Calculated properties

crystal, space group, system, method, remark, result
out-diffusion of oxygen at the (111) face of palladium, -, "adsorbate density 5.0 O nm⁻² (3/cell), subsurface-to-surface path of the weakest-bound atom between its lowest-energy sites, initial depth up to 2.15 Å, remaining adsorbates on the surface", rev-vdW-DF2, not checked against measurements, overall barrier (without zero-point energy) 0.15 eV; zero-point correction to the barrier -0.02 eV; rate prefactor (300 °C) 7.4e+12 s⁻¹
Mo(110)-(2×1) with 0.5 ML of O in threefold hollow sites, -, "O atom (in C4H9O; bonded to C, and to 2 Mo of the surface) of reacted Hf(OtBu)4 (split into C12H27HfO3 (on O) and C4H9O (on Mo)), adsorption density 0.55 nm⁻²", r²SCAN+rVV10, other products may be lower, bond length O-C 1.48 Å; shortest bond length O-Mo (to the surface) 2.09 Å; longest bond length O-Mo (to the surface) 2.13 Å; height above the adsorbate-free surface's top heavy atom 0.7 Å
H elimination from adsorbed SiH4 to adsorbed SiH3 on Si-terminated IrSi(011) (lattice axes b < a < c) carrying 5.7 F/nm², -, periodic surface cell of 1.57 square nanometres, r²SCAN+rVV10//rev-vdW-DF2, the same calculation in rev-vdW-DF2 missed its lab check on clean surfaces' barriers; the surface itself rearranges; an adsorbed state may be short-lived; the layer rearranges into a lower form than its reference; the layer has a lower arrangement that the search missed; the saddle has no imaginary mode on a rigid slab, reverse activation barrier from the separately adsorbed products 1.16 eV
4H-SiC, P63mc, "Be on Si's site, 4H polytype, charge -2, C3v symmetry, local vibrational mode: the highest of 3, mostly of atoms other than the defect's Be, in a phonon gap", r2SCAN meta-GGA, -, "share of the mode's kinetic energy (on a C 1.90 Å from the defect's Be, the highest in share of 3 such) 0.16; share of the mode's kinetic energy (on a C 1.91 Å from the defect's Be) 0.16; share of the mode's kinetic energy (on a C 1.90 Å from the defect's Be, the 2nd highest in share of 3 such) 0.14; share of the mode's kinetic energy (on a C 1.90 Å from the defect's Be, the 3rd highest in share of 3 such) 0.13"
an N vacancy near the interface of amorphous Al2O3 on amorphous Si3N4, -, "5.2 Å into the amorphous Si3N4 from interface 2, at a site bonded to 3 Si, Fermi level at the VBM of amorphous Si3N4, against N2 molecules", HISS, one site in one model; the defect moves or rebonds away from this site; its rebonding leaves an atom further out short of a bond; not converged with the cell's size; not checked against measurements, formation energy (charge +3) -4.21 eV
reaction Al(CH3CH(CH2)CH3)(iPr-amd)* → Al(iPr-amd)* + CH3CH(CH2)CH3* on Al/Cu-terminated θ-CuAl2(101), -, "iPr-amd: N,N'-diisopropylacetamidinate", r²SCAN+rVV10//rev-vdW-DF2, the same calculation in rev-vdW-DF2 missed its lab check, activation barrier from the adsorbed reactant 0.67 eV
a-SiO2 with one OH per six Si and one extra Co atom, -, "charge state -1, ground-state site in each structural model, averaged over models", r2SCAN meta-GGA, the glass is a bond-switching model, Bader charge of Co 0.85 e; net spin moment 2 μB
Ge–Ge bond cleavage by water in the Ge cluster model GeH2(GeH3)-GeH3 in the aqueous phase, -, "extra explicit H2O: 6, medium: pure water, mechanism: direct with no adduct", r²SCAN-D4/SMD//B3LYP-D4, "this method missed its lab check; no saddle was found, so a constrained structure stands in for it", "Gibbs energy of the first transition state relative to the separated reactants (Ge-O forms and Ge-Ge breaks, 25 °C) 158.3 kJ/mol"
the reaction H2O* → OH* + H* on Ru(0001) precovered with 5.9 C2H5 per nm², -, 1.02 nm² cell, rev-vdW-DF2, this method missed its lab check on clean surfaces' barriers, activation barrier from the adsorbed reactant 0.65 eV; reverse activation barrier from the separately adsorbed products 1.05 eV; energy of the transition state relative to the gas-phase reactant 0.44 eV
gaseous InHCl2, -, name: dichlorohydridoindium, G0W0@ωB97X-D3(BJ)//ωB97X-D3(BJ), -, "binding energy of occupied level 1 (counted from the highest, with levels of like energy grouped) 11.5 eV"
"W(110) surface, bare before 14.2 F per nm² were added", -, "one impact of a neutral 15 eV Ar atom, incident along the normal, aimed at a point 0.1 Å from the middle of the widest gap between the top atoms, on a line that passes 1.92 Å from F 1.6 Å above the top and 1.74 Å from F 1.2 Å above the top, slab at 0 K, depths below the host's highest atom, negative above it", r²SCAN molecular dynamics, "one trajectory, not a mean", kinetic energy of the projectile (at 55.1 fs) 3.23 eV; kinetic energy of the projectile (at 69.2 fs) 4.46 eV; kinetic energy of the projectile (at 82.9 fs) 4.95 eV; kinetic energy of the projectile (at 96.1 fs) 5.15 eV; kinetic energy of the projectile (at 109.1 fs) 5.19 eV
amorphous oxide of Ga and Zn in the atomic ratio 2:1, -, "Ga atom (bonded to 4 O; 3.25 Å from the defect) at an O vacancy (charge +2; the missing O was bonded to 2 Ga and 1 Zn; nearest metals Zn at 2.2 Å, Ga at 2.7 Å, Ga at 3.3 Å, Ga at 3.5 Å and Zn at 3.5 Å)", LAK on r²SCAN geometries, such values missed their lab check; a learned potential made the glass, quadrupole coupling C_Q of ⁷¹Ga 18.0 MHz